- triclinic Co5Ni2Pt5 (space group P-1, triclinic): r2SCAN bulk modulus K 215 GPa
- SrY3O5 (space group Cmcm): r2SCAN+rVV10 bulk modulus K 135 GPa
- cubic C7Mg2Ti6 (space group Fm-3m, cubic): r2SCAN bulk modulus K 194 GPa
- cubic Ac3AlN (space group Pm-3m, cubic): r2SCAN bulk modulus K 60 GPa
- cubic La2O7Pb2 (space group Fd-3m, cubic): r2SCAN+rVV10 bulk modulus K 151 GPa
- monoclinic Gd8O19Si4 (space group P21, monoclinic): r2SCAN bulk modulus K 138 GPa
- BiRh2O3F3 (space group P31m): r2SCAN+rVV10 bulk modulus K 96 GPa
- rhombohedral Ca3CuLiO6 (space group R-3c, rhombohedral): r2SCAN bulk modulus K 119 GPa